We ran GGA-PBEsol on Ni8In (space group I4/mmm) and found that its DOS near EF (about ±0.2 eV) is 1.578 states/eV per atom, its spin polarisation in the vicinity of the Fermi level is -67.80 % and its maximum site-projected spin moment is 0.492 Bohr magnetons.
When a neutral Ti-on-Zr antisite (Ti(Zr)) (site 1 of 2) in N4RuTiZr2 (space group P21/m) (vs. pure elements, 32 atoms/cell) is calculated with MACE-MPA-0 (machine-learned potential), the E_f is 0.0 eV.
We ran PET-OMAD-S (machine-learned potential) on AsCZr3 (space group Cmcm) and found that its bulk elastic modulus is 143 GPa.
When Ra2LuMoO6 (space group Fm-3m) is calculated with HISS, the calculated band-gap energy is 0.0 eV.
When MoS7SeW3 (space group Pm) is calculated with r2SCAN+D3(BJ), the atomic volume is 18 Å³/atom.
When a neutral Pt vacancy (V(Pt)) (next to 2 Au, 8 Pt and 2 Sn) in AuPt6Sn (space group P4/mmm) (32-atom supercell) is calculated with r²SCAN, the average outward displacement of the defect's nearest neighbors is -0.059 angstrom and the maximum change in position of a host atom is 0.127 angstrom.
We ran HSE on the (010) surface of Sc2Ag2SnS6 (space group C2/m) (5.6 Å film) and found that its E_vac − E_VBM is 5.5 eV.
When GaMgPt5 (space group P4/mmm) is calculated with r2SCAN+SOC, the DOS near EF (about ±0.4 eV) is 0.731 states/eV per atom.
We ran r²SCAN on a neutral B interstitial in Hf5Ru6Sn (space group Immm) (24-atom cell) and found that its maximum change in position of a host atom is 0.275 angstrom.
We ran HSE12s on the BeS2Zn(010) surface (space group Pmn21) (14.5 Å thin film) and found that its EA is 2.8 eV.
We ran r²SCAN on a substitutional Hf impurity at the Zr site (Hf(Zr)) (site 3 of 3) in RuZr5 (space group P4/mmm) (1 out of 20) and found that its ΔE_sub is 0.1 eV.
When the Ga2PdRu(110) surface (space group Fm-3m) (10.7 Å thin film) is calculated with HSE (remark: doubtful), the DOS near EF (about ±0.2 eV) is 0.272 states/eV per atom.
We ran r²SCAN on Sc substituting for Ti in Ta5Ti2C7 (space group R-3m) (25% Sc) and found that its DOS near EF (about ±0.4 eV) is 0.269 states/eV per atom.
When ordered CdSe0.25Te0.75 (space group Cm) is calculated with vdW-DF2, the calculated band-gap energy is 0.2 eV.
We ran GGA-PBEsol on HfO8TiW2 (space group Cm) and found that its atomic volume is 13 Å³/atom.
We ran r²SCAN on titanium aluminide (space group Pmma) and found that its DOS near EF (about ±0.4 eV) is 0.931 states/eV per atom.
We ran DFT-LDA on a substitutional Pb impurity at the Al site (Pb(Al)) in Al2Pd (space group Fm-3m) (1 out of 32) (remark: doubtful: it includes the strain energy of another functional's geometry) and found that its ΔE_sub is 1.2 eV.
When the GaGeIr2La(100) surface (space group P4/nmm) (12.6 Å thin film) is calculated with HSE, the calculated band-gap energy is 0.0 eV.
We ran DD-PBE0 on a neutral H vacancy (V(H)) (site 2 of 2) in H2HfSe (space group R3m) (32-atom supercell) (remark: doubtful) and found that its net spin magnetization integrated over the cell is 0.500 Bohr magnetons and its maximum site-projected spin moment is 0.027 Bohr magnetons.
We ran HISS on a substitutional Y impurity at the Zr site (Y(Zr)) (6-fold site) in AlC2Zr3 MAX phase (1 out of 18) and found that its DOS near EF (about ±0.4 eV) is 0.214 states/eV per atom.
We ran r²SCAN on the InIr4Y5(110) surface (space group P4/mmm) (4.7 Å thin film) and found that its WF is 3.2 eV.
When a substitutional P impurity at the N site (P(N)) (site 2 of 3) in N3WY (space group Pm) (1 out of 21) is calculated with GGA-PBEsol, the calculated widest gap in the density of states around EF is 0.482 eV and the calculated gap between the highest occupied and lowest unoccupied levels is 0.482 eV.
We ran SevenNet-0 (machine-learned potential) on the (10-10) surface of ZnBi2O6 (space group P-31m) (9.5 Å film) and found that its surface energy is 1.3 J/m².
When a neutral In vacancy in Ag8In2Sn (space group P-1) (33-atom cell) is calculated with r²SCAN, the average outward displacement of the defect's nearest neighbors is -0.064 angstrom and the maximum change in position of a host atom is 0.125 angstrom.